Computed values

crystal & space group & system & functional & remark & result \\
\hline
AlY₂Ge₃ & #62 & r2SCAN structure, axes b < a < c & r²SCAN + SOC & - & ρ₀λ product along a (constant mean free path approximation) 15.8 ×10⁻¹⁶ Ω m²; product of bulk resistivity and electron mean free path for current along b, with constant mean free path 44.0 ×10⁻¹⁶ Ω m²; product of bulk resistivity and electron mean free path for current along c, with constant mean free path 58.9 ×10⁻¹⁶ Ω m²; product of bulk resistivity and electron mean free path ρ0λ (constant λ, conductivity averaged over directions) 29.1 ×10⁻¹⁶ Ω m² \\
monoclinic ZrO₂(1̄11), hydroxylated (4.5 bridging OH per nm²) & - & reaction O-H* + Ru(EtCp)2 → O-Ru(EtCp)* + EtCpH (Ru(EtCp)2 = bis(ethylcyclopentadienyl)ruthenium) at a full inhibitor layer of butanethiol (bound by BuSH + OH* → C4H9S* + H2O; 3.0 per nm²), 1.33 nm² cell & r²SCAN+rVV10 & not checked against measurements; from a constrained structure, not a true saddle & ΔE‡ relative to the separated reactants 2.78 eV; activation barrier relative to the adsorbed state 3.67 eV; change in transition-state energy on inhibition, inhibited minus uninhibited, most favourable site on each surface 1.99 eV \\
amorphous InGaZnO4 of low density (5.53 g/cm³) & - & In atom (neighbours O at 2.09, 2.10, 2.12, 2.14 and 2.18 Å; nearest metal Zn at 2.94 Å; 5.31 Å from the defect) at an O vacancy holding one H (charge 0; as H on metal; the missing O was bonded to 3 In and 1 Zn; nearest metals In at 1.8 Å, Zn at 2.2 Å, In at 2.5 Å, In at 2.7 Å and In at 2.8 Å) & r2SCAN & a learned potential made the glass; it may ionize in a larger cell; this form is never the stable one in HSE06 & s-orbital spin population in the atom's PAW sphere 0.005 electrons; p contribution to the atom's net spin in its projector augmented-wave (PAW) sphere 0.003 electrons; d-orbital spin population in the atom's PAW sphere 0.001 electrons \\
CH₃CH₂CH₂CH₃(ads) → CH₃CH₂CH₂CH₂(ads) + H(ads) on Si-terminated tetragonal WSi₂(112) & - & - & RPBE//rev-vdW-DF2 & the reactant is unbound in this method, so this means little & barrier height from the adsorbed reactant to the transition state 1.57 eV \\
the aqueous conversion of [SnCl5(H2O)]⁻ (octahedral, singlet) to [SnCl5]⁻ (trigonal bipyramidal, singlet) & - & balanced by liquid water & LC-ωPBE-D3(BJ)/SMD//B3LYP-D4 with no outer waters & not checked against measurements & standard Gibbs energy difference (products − reactants) at 25 °C 16.2 kJ/mol \\
bare Mo(110) & - & HfCl4 adsorbed on a full inhibitor layer of ethanol (bound by EtOH → C2H5O* + ½ H2; 5.9 per nm²), 1.54 nm² cell & optB88-vdW//r²SCAN+rVV10 & not checked against measurements & non-dissociative adsorption energy (negative if bound) -0.59 eV \\
reaction CH₃CH* + O* → CH₂CH* + OH* on the Co(0001) surface & - & - & RPBE//rev-vdW-DF2 & - & activation energy Ea (reference: reactants adsorbed separately) 1.40 eV \\
monoclinic hafnia & - & nearest-neighbor Hᵢ–Al_{Hf} pair, charge -2, C1 symmetry, local vibrational mode: the 3rd highest of 3 & r2SCAN & - & fraction of the mode's kinetic energy localized on the defect's H atom 0.79; modal KE fraction (O neighbour, 2.12 Å from defect H) 0.06; modal KE fraction (O neighbour, 2.33 Å from defect H) 0.06 \\
antipolar orthorhombic (Pbca) Hf0.5Zr0.5O2 with Gd on 12.5% of the cation sites and Nb on 12.5% of the cation sites & - & stress-free, one quasi-random Hf12Zr12Gd4Nb4O64 cell & LDA & not checked against measurements & E − E_Pca2_1 -11.9 meV per formula unit \\
Si₀.₅Ge₀.₅(100)-(2×1), with one H on each dimer atom & - & etch step H2O2(g) → H2O (near the surface, with no covalent bond to it) + O (on its neighbour Si and a further Si), with the surface's Si-Si parted (the first reaction of H2O2 near the Ge-Si back bond of (*Si)2(*SiH)GeH), at a site where one Si atom starts bonded to Si at 2.35, Ge at 2.38, Ge at 2.40, Ge at 2.41 Å, 1.22 nm² cell & HSE06-D3(BJ)//r²SCAN+rVV10 & not checked against measurements; one random arrangement of the alloy & adsorption energy of the unreacted molecule (negative = exothermic) -0.27 eV; product energy with respect to the separated reactants -4.91 eV \\
anatase TiO2 with 4 interstitial H and 1 Ti vacancy in 8 formula units & - & lowest arrangement found, stress-free, space group P1, the ideal anatase cell's axes a ≤ b & PBEsol & not checked against measurements; includes local shifts around the defects & mean Ti polar displacement ⟨ua⟩ 0.005 Å; mean Ti polar displacement along the b axis 0.022 Å; average Ti polar off-centering along c 0.022 Å; P_ionic from formal oxidation states 4.4 μC/cm² \\
Ir vacancy on MnP-structured IrSi(011) with Si termination & - & ideal cut, lowest-energy termination & r2SCAN & not checked against measurements; the perfect crystal would probably distort at 0 K; the crystal distorts easily, so it may depend on the cell; may not be converged with the cell's size & effective formation energy with chemical potentials set by the stoichiometric bulk crystal at 300 °C 1.63 eV \\
amorphous Al₂O₃ with a surface OH density of 7.2 nm⁻² & - & C atom (bonded to H, 2 C and Ru; one of 5 alike) of intact adsorbed RuCpEt(CO)2, coverage 0.90 per nm² & PBEsol ΔSCF on r²SCAN+rVV10 geometries & not checked against measurements; one small patch, and a learned potential made the glass; the surface is metastable, as it has a lower form & core-level C 1s binding-energy shift (relative to C bonded to H, 2 C and Ru in gaseous RuCpEt(CO)2) -0.55 eV \\
rhombohedral yttrium oxyfluoride & #166 & point defect Znᵢ & r2SCAN & - & nearest-neighbour Zn–O distance, charge state +2 1.90 Å \\
SiMe3F adsorbed on α-cristobalite SiO2(101) with 4.9 single silanols per nm² & - & coverage 0.61 per nm², intact & r²SCAN+rVV10 & - & Q_Bader(adsorbate), net 0.02 e; change in vacuum level on adsorption -0.41 eV \\
lithium aluminide & #227 & vacancies created by randomly removing Al atoms, 6.2 per 100 lattice sites, or 12% of the Al sites & PBEsol & many defects may have changed form on relaxing & typical spacing from one aluminum atom to the closest other aluminum atom 2.68 Å; typical distance d(Al–Li) to the closest Li atom 2.71 Å; typical spacing from one lithium atom to the closest other lithium atom 2.68 Å \\